Within DD-RSH-CAM, an arsenic-on-carbon substitution in B4 C1 (space group Cm) (on the 2a site with 6 B neighbours at a mean 1.74 Å) is found to have a nearest-neighbour As–B distance, charge state -3 of 1.91 Å and an off-center distance of the As dopant, charge state -3 of 0.66 Å.